DFT-r2SCAN run on Sr₂CuAg₃Sn₄ (space group P4̄m2, No. 115) finished: resistivity–mean free path product along the worst axis = 21.2 ×10⁻¹⁶ Ω m²
DFT-r2SCAN run on Ru₂GaAs (space group P4/mmm, No. 123) finished: resistivity–mean free path product along the worst axis = 16.6 ×10⁻¹⁶ Ω m²
DFT-r2SCAN run on CaYPt₄Si₄ (space group P4mm, No. 99) finished: resistivity–mean free path product along the worst axis = 58.8 ×10⁻¹⁶ Ω m²
DFT-r2SCAN run on Sc₂Ni₂Ge (space group Immm, No. 71) finished: resistivity–mean free path product along the worst axis = 29.4 ×10⁻¹⁶ Ω m²
DFT-r2SCAN run on Co₂Ni₆Rh (space group C2/m, No. 12) finished: resistivity–mean free path product along the worst axis = 9.13 ×10⁻¹⁶ Ω m², spin polarization P of the electric current = 50 %
DFT-r2SCAN run on Zr₂AgGa₃ (space group Cm, No. 8) finished: resistivity–mean free path product along the worst axis = 33.3 ×10⁻¹⁶ Ω m²
DFT-r2SCAN run on RhCu (space group R3̄m, No. 166) finished: resistivity–mean free path product along the worst axis = 6.17 ×10⁻¹⁶ Ω m², spin polarization P of the electric current = 6 %
DFT-r2SCAN run on Ca₃Pt₄Si₂ (space group C2/m, No. 12) finished: resistivity–mean free path product along the worst axis = 47.8 ×10⁻¹⁶ Ω m²